Calculated properties

r2SCAN meta-GGA gives the dilute limit of Cu doping in Al3Ru4B2 (P4/mmm) (remark: it replaces Al; with a chemical potential of -1.45 eV for the replaced atom) a solution energy E_sol (elemental solute reference) of 0.31 eV.